GGA-PBE run on Hf3NbO8 in P-4m2, +2% biaxial strain in the (001) plane finished: perpendicular strain ε⊥ along the (001) normal = -0.852 %